DFT results

Boltzmann equation in r²SCAN run on Mg3ZnO4 (Pm-3m) finished: ratio of coherence conductivity κc to total lattice thermal conductivity κL at 300 K (BTE with the r2SCAN functional) = 3.00 %, lattice thermal conductivity anisotropy ratio κ_max/κ_min at 300 K (BTE, r2SCAN) = 1.00, 300 K lattice thermal conductivity (LTC) in the lowest-κ direction from r2SCAN Boltzmann transport calculations = 23.15 W m⁻¹ K⁻¹, mean fractional phonon linewidth at T = 300 K from r²SCAN Boltzmann transport calculations = 1.50 %, directionally averaged lattice contribution to the thermal conductivity at 300 K (DFT, r2SCAN) = 23.2 W m⁻¹ K⁻¹
Boltzmann equation in r²SCAN run on HfSnO4 (Pmn2_1) finished: ratio of coherence conductivity κc to total lattice thermal conductivity κL at 300 K (BTE with the r2SCAN functional) = 1.62 %, lattice thermal conductivity anisotropy ratio κ_max/κ_min at 300 K (BTE, r2SCAN) = 1.98, 300 K lattice thermal conductivity (LTC) in the lowest-κ direction from r2SCAN Boltzmann transport calculations = 16.38 W m⁻¹ K⁻¹, mean fractional phonon linewidth at T = 300 K from r²SCAN Boltzmann transport calculations = 1.07 %, r2SCAN BTE lattice thermal conductivity at 300 K, averaged over x, y and z = 22.32 W m⁻¹ K⁻¹, r²SCAN κl,avg at T = 300 K and grain size d = 20 nm = 6.9 W m⁻¹ K⁻¹
Boltzmann equation in r²SCAN run on BeAlAsTe (Pmn2_1) finished: ratio of coherence conductivity κc to total lattice thermal conductivity κL at 300 K (BTE with the r2SCAN functional) = 0.10 %, lattice thermal conductivity anisotropy ratio κ_max/κ_min at 300 K (BTE, r2SCAN) = 1.22, 300 K lattice thermal conductivity (LTC) in the lowest-κ direction from r2SCAN Boltzmann transport calculations = 40.41 W m⁻¹ K⁻¹, mean fractional phonon linewidth at T = 300 K from r²SCAN Boltzmann transport calculations = 0.35 %, directionally averaged lattice contribution to the thermal conductivity at 300 K (DFT, r2SCAN) = 44.0 W m⁻¹ K⁻¹
Boltzmann equation in r²SCAN run on CaSi2B2O8 (P-1) finished: ratio of coherence conductivity κc to total lattice thermal conductivity κL at 300 K (BTE with the r2SCAN functional) = 21.68 %, lattice thermal conductivity anisotropy ratio κ_max/κ_min at 300 K (BTE, r2SCAN) = 1.25, 300 K lattice thermal conductivity (LTC) in the lowest-κ direction from r2SCAN Boltzmann transport calculations = 3.64 W m⁻¹ K⁻¹, mean fractional phonon linewidth at T = 300 K from r²SCAN Boltzmann transport calculations = 2.72 %, directionally averaged lattice contribution to the thermal conductivity at 300 K (DFT, r2SCAN) = 4.13 W m⁻¹ K⁻¹
Boltzmann equation in r²SCAN run on perovskite LuGaO3 (Pnma) finished: ratio of coherence conductivity κc to total lattice thermal conductivity κL at 300 K (BTE with the r2SCAN functional) = 8.45 %, lattice thermal conductivity anisotropy ratio κ_max/κ_min at 300 K (BTE, r2SCAN) = 1.12, 300 K lattice thermal conductivity (LTC) in the lowest-κ direction from r2SCAN Boltzmann transport calculations = 5.76 W m⁻¹ K⁻¹, mean fractional phonon linewidth at T = 300 K from r²SCAN Boltzmann transport calculations = 2.32 %, directionally averaged lattice contribution to the thermal conductivity at 300 K (DFT, r2SCAN) = 6.1 W m⁻¹ K⁻¹
Boltzmann equation in r²SCAN run on MgAl2SiAs4 (Pmc2_1) finished: ratio of coherence conductivity κc to total lattice thermal conductivity κL at 300 K (BTE with the r2SCAN functional) = 0.70 %, lattice thermal conductivity anisotropy ratio κ_max/κ_min at 300 K (BTE, r2SCAN) = 1.03, 300 K lattice thermal conductivity (LTC) in the lowest-κ direction from r2SCAN Boltzmann transport calculations = 23.78 W m⁻¹ K⁻¹, mean fractional phonon linewidth at T = 300 K from r²SCAN Boltzmann transport calculations = 0.44 %, directionally averaged lattice contribution to the thermal conductivity at 300 K (DFT, r2SCAN) = 24.2 W m⁻¹ K⁻¹
Boltzmann equation in r²SCAN run on kesterite-type copper magnesium tin selenide finished: ratio of coherence conductivity κc to total lattice thermal conductivity κL at 300 K (BTE with the r2SCAN functional) = 2.06 %, lattice thermal conductivity anisotropy ratio κ_max/κ_min at 300 K (BTE, r2SCAN) = 1.05, 300 K lattice thermal conductivity (LTC) in the lowest-κ direction from r2SCAN Boltzmann transport calculations = 4.43 W m⁻¹ K⁻¹, mean fractional phonon linewidth at T = 300 K from r²SCAN Boltzmann transport calculations = 2.34 %, directionally averaged lattice contribution to the thermal conductivity at 300 K (DFT, r2SCAN) = 4.5 W m⁻¹ K⁻¹
Boltzmann equation in r²SCAN run on MgZn2N2 (P-3m1) finished: ratio of coherence conductivity κc to total lattice thermal conductivity κL at 300 K (BTE with the r2SCAN functional) = 13.98 %, lattice thermal conductivity anisotropy ratio κ_max/κ_min at 300 K (BTE, r2SCAN) = 1.05, 300 K lattice thermal conductivity (LTC) in the lowest-κ direction from r2SCAN Boltzmann transport calculations = 3.60 W m⁻¹ K⁻¹, mean fractional phonon linewidth at T = 300 K from r²SCAN Boltzmann transport calculations = 7.86 %, directionally averaged lattice contribution to the thermal conductivity at 300 K (DFT, r2SCAN) = 3.66 W m⁻¹ K⁻¹
Boltzmann equation in r²SCAN run on AlF3 (P4/nmm) finished: ratio of coherence conductivity κc to total lattice thermal conductivity κL at 300 K (BTE with the r2SCAN functional) = 30.03 %, mean fractional phonon linewidth at T = 300 K from r²SCAN Boltzmann transport calculations = 1.95 %
Boltzmann equation in r²SCAN+rVV10 run on Sr3LuBi3 (R3c) finished: ratio of coherence conductivity κc to total lattice thermal conductivity κL at 300 K (BTE with the r2SCAN functional) = 11.11 %, lattice thermal conductivity anisotropy ratio κ_max/κ_min at 300 K (BTE, r2SCAN) = 1.17, 300 K lattice thermal conductivity (LTC) in the lowest-κ direction from r2SCAN Boltzmann transport calculations = 1.06 W m⁻¹ K⁻¹, mean fractional phonon linewidth at T = 300 K from r²SCAN Boltzmann transport calculations = 1.61 %, r2SCAN BTE lattice thermal conductivity at 300 K, averaged over x, y and z = 1.13 W m⁻¹ K⁻¹
Boltzmann equation in r²SCAN run on vanadium monoselenide (VSe) (P6_3/mmc) finished: ratio of coherence conductivity κc to total lattice thermal conductivity κL at 300 K (BTE with the r2SCAN functional) = 0.88 %, mean phonon Γ/ω (r2SCAN, 300 K) = 0.6 %
Boltzmann equation in r²SCAN run on TiTaIrPtGe2 (Pmc2_1) finished: ratio of coherence conductivity κc to total lattice thermal conductivity κL at 300 K (BTE with the r2SCAN functional) = 2.35 %, mean fractional phonon linewidth at T = 300 K from r²SCAN Boltzmann transport calculations = 1.12 %
Boltzmann equation in r²SCAN run on La2MoO6 (I4_1/acd) finished: ratio of coherence conductivity κc to total lattice thermal conductivity κL at 300 K (BTE with the r2SCAN functional) = 17.73 %, lattice thermal conductivity anisotropy ratio κ_max/κ_min at 300 K (BTE, r2SCAN) = 1.42, 300 K lattice thermal conductivity (LTC) in the lowest-κ direction from r2SCAN Boltzmann transport calculations = 2.43 W m⁻¹ K⁻¹, mean fractional phonon linewidth at T = 300 K from r²SCAN Boltzmann transport calculations = 3.06 %, directionally averaged lattice contribution to the thermal conductivity at 300 K (DFT, r2SCAN) = 3.1 W m⁻¹ K⁻¹
Boltzmann equation in r²SCAN run on dmitryivanovite (monocalcium aluminate) finished: ratio of coherence conductivity κc to total lattice thermal conductivity κL at 300 K (BTE with the r2SCAN functional) = 30.57 %, lattice thermal conductivity anisotropy ratio κ_max/κ_min at 300 K (BTE, r2SCAN) = 1.15, mean fractional phonon linewidth at T = 300 K from r²SCAN Boltzmann transport calculations = 2.15 %
Boltzmann equation in r²SCAN run on MgCo2O4 (Pnma) finished: ratio of coherence conductivity κc to total lattice thermal conductivity κL at 300 K (BTE with the r2SCAN functional) = 4.58 %, lattice thermal conductivity anisotropy ratio κ_max/κ_min at 300 K (BTE, r2SCAN) = 3.89, 300 K lattice thermal conductivity (LTC) in the lowest-κ direction from r2SCAN Boltzmann transport calculations = 6.70 W m⁻¹ K⁻¹, mean fractional phonon linewidth at T = 300 K from r²SCAN Boltzmann transport calculations = 1.17 %, r2SCAN BTE lattice thermal conductivity at 300 K, averaged over x, y and z = 14.10 W m⁻¹ K⁻¹
Boltzmann equation in r²SCAN run on Cu2SiSe2S (Cmc21) finished: ratio of coherence conductivity κc to total lattice thermal conductivity κL at 300 K (BTE with the r2SCAN functional) = 3.00 %, lattice thermal conductivity anisotropy ratio κ_max/κ_min at 300 K (BTE, r2SCAN) = 1.18, 300 K lattice thermal conductivity (LTC) in the lowest-κ direction from r2SCAN Boltzmann transport calculations = 3.95 W m⁻¹ K⁻¹, mean phonon Γ/ω (r2SCAN, 300 K) = 3.3 %, r2SCAN BTE lattice thermal conductivity at 300 K, averaged over x, y and z = 4.19 W m⁻¹ K⁻¹
Boltzmann equation in r²SCAN+rVV10 run on orthorhombic silicon disulfide finished: ratio of coherence conductivity κc to total lattice thermal conductivity κL at 300 K (BTE with the r2SCAN functional) = 0.85 %, lattice thermal conductivity anisotropy ratio κ_max/κ_min at 300 K (BTE, r2SCAN) = 32.18, 300 K lattice thermal conductivity (LTC) in the lowest-κ direction from r2SCAN Boltzmann transport calculations = 1.08 W m⁻¹ K⁻¹, mean fractional phonon linewidth at T = 300 K from r²SCAN Boltzmann transport calculations = 1.82 %, mean phonon thermal conductivity κph at 300 K calculated using r2SCAN with van der Waals corrections = 12.36 W m⁻¹ K⁻¹
Boltzmann equation in r²SCAN run on pyrite-type GeN2 finished: ratio of coherence conductivity κc to total lattice thermal conductivity κL at 300 K (BTE with the r2SCAN functional) = 0.36 %, lattice thermal conductivity anisotropy ratio κ_max/κ_min at 300 K (BTE, r2SCAN) = 1.00, 300 K lattice thermal conductivity (LTC) in the lowest-κ direction from r2SCAN Boltzmann transport calculations = 77.24 W m⁻¹ K⁻¹, mean fractional phonon linewidth at T = 300 K from r²SCAN Boltzmann transport calculations = 0.49 %, directionally averaged lattice contribution to the thermal conductivity at 300 K (DFT, r2SCAN) = 77.2 W m⁻¹ K⁻¹
Boltzmann equation in r²SCAN+rVV10 run on BaSrMgP2 (Cmc2_1) finished: ratio of coherence conductivity κc to total lattice thermal conductivity κL at 300 K (BTE with the r2SCAN functional) = 4.03 %, lattice thermal conductivity anisotropy ratio κ_max/κ_min at 300 K (BTE, r2SCAN) = 2.35, 300 K lattice thermal conductivity (LTC) in the lowest-κ direction from r2SCAN Boltzmann transport calculations = 1.67 W m⁻¹ K⁻¹, mean fractional phonon linewidth at T = 300 K from r²SCAN Boltzmann transport calculations = 1.66 %, r2SCAN BTE lattice thermal conductivity at 300 K, averaged over x, y and z = 2.83 W m⁻¹ K⁻¹
Boltzmann equation in r²SCAN run on Ba2SiSb4 (Cm) finished: ratio of coherence conductivity κc to total lattice thermal conductivity κL at 300 K (BTE with the r2SCAN functional) = 5.99 %, mean fractional phonon linewidth at T = 300 K from r²SCAN Boltzmann transport calculations = 2.14 %
Boltzmann equation in r²SCAN run on La6IrO12 (R-3) finished: ratio of coherence conductivity κc to total lattice thermal conductivity κL at 300 K (BTE with the r2SCAN functional) = 9.35 %, mean phonon Γ/ω (r2SCAN, 300 K) = 2.5 %
Boltzmann equation in r²SCAN run on pre-perovskite lead titanate finished: ratio of coherence conductivity κc to total lattice thermal conductivity κL at 300 K (BTE with the r2SCAN functional) = 27.60 %, ratio of the largest to the smallest principal lattice thermal conductivity at 300 K calculated with r2SCAN = 2.6, minimum over directions of the r2SCAN lattice thermal conductivity (LTC) at 300 K = 1.15 W m⁻¹ K⁻¹, mean phonon Γ/ω (r2SCAN, 300 K) = 4.9 %, r2SCAN BTE lattice thermal conductivity at 300 K, averaged over x, y and z = 1.78 W m⁻¹ K⁻¹ [expt.: PbTiO3 (P4mm): thermal conductivity = 2 W/(m K) (single crystal)]
Boltzmann equation in r²SCAN run on GdAlO3 perovskite (Pnma) finished: ratio of coherence conductivity κc to total lattice thermal conductivity κL at 300 K (BTE with the r2SCAN functional) = 6.55 %, mean phonon Γ/ω (r2SCAN, 300 K) = 1.8 %
Boltzmann equation in r²SCAN run on calcium pyrovanadate (Ca2V2O7) (P-1) finished: ratio of coherence conductivity κc to total lattice thermal conductivity κL at 300 K (BTE with the r2SCAN functional) = 23.31 %, lattice thermal conductivity anisotropy ratio κ_max/κ_min at 300 K (BTE, r2SCAN) = 1.57, 300 K lattice thermal conductivity (LTC) in the lowest-κ direction from r2SCAN Boltzmann transport calculations = 2.01 W m⁻¹ K⁻¹, mean fractional phonon linewidth at T = 300 K from r²SCAN Boltzmann transport calculations = 3.35 %, directionally averaged lattice contribution to the thermal conductivity at 300 K (DFT, r2SCAN) = 2.45 W m⁻¹ K⁻¹